DFT results

Formula & Symmetry & Case & Functional & Remark & Vacuum work function [eV] \\
\hline
V₄AuSiC₂(112̄0) & #187 & 5.8 Å film & vdW-DF-C09 & - & 3.95 \\
Cu₈P(100) & #139 & 3.8 Å film & r2SCAN & doubtful & 4.19 \\
Nb₄WSi₃(101) & #140 & 6.7 Å film & r2SCAN & - & 4.02 \\
Y₃Ni₂Si₂(010) & #71 & 10.1 Å film & PBEsol & - & 3.70 \\
CrMn₃Te₈ & #166 & 2D form, 2 layers & rVV10 & - & 4.94 \\
VO(001) & #129 & 4.5 Å film & PBEsol & - & 3.67 \\
Ag5Al2 & I4/mmm & (110) surface, 10.8 Å film & r2SCAN+D3(BJ)-ATM & - & 4.44 \\
LaRhBN(001) & #129 & 14.9 Å film & r2SCAN & - & 1.74 \\
Sn₂AsTe(112̄0) & #160 & 8.2 Å film & vdW-DF-cx & - & 4.34 \\
YPt₂In(100) & #11 & 10.5 Å film & HSE06 & - & 3.56 \\
Sr₄Ca₃Au₂(010) & #12 & 4.1 Å film & BEEF-vdW & - & 2.67 \\
MnIr₃(111) & #221 & 4.4 Å film & r2SCAN+SOC & - & 4.87 \\
TaMo3S4Se4 & Pm & sheet, 1 layer & HSE06+D3(BJ) & doubtful & 5.65 \\
Ti₂V₃C₄(001) & #12 & 12.7 Å film & HSE06 & - & 3.02 \\
η-TiNi3 & P63/mmc & (0001) surface, 18.5 Å film & r2SCAN & - & 5.06 \\
FePd₂Ni₆(100) & #12 & 10.2 Å film & HSE06 & doubtful: the run may have ended in a false, metastable or unconverged electronic or spin state & 4.21 \\